| crystal | case | functional | remark | E_vac(with adsorbate) − E_vac(without adsorbate) [eV] |
|---|---|---|---|---|
| (101) surface of α-cristobalite SiO2 with a single-silanol density of 4.9 nm⁻² | adsorbed product of the step Mo(CO)6 → Mo(CO)5* + CO, at a coverage of 0.61/nm² | r2SCAN on r2SCAN+rVV10 geometries | the product may have lower forms | 0.35 |